First-principles data

Compound  Space group  Theory  VRH shear modulus G [GPa]  Young's modulus E in the Hill approximation [GPa]  Elastic tensor component C11 [GPa]  Elastic tensor component C12 [GPa]  Elastic tensor component C13 [GPa]  Elastic tensor component C33 [GPa]
Cd4ZnTe5  #119  PET-OMAD-S (machine-learned potential)  15.08  40.33  64.93  22.40  35.99  53.81
Ba2AlO3Br  #129  MACE-MPA-0+D3(BJ) (machine-learned potential)  31.29  77.19  107.9  68.84  28.47  42.59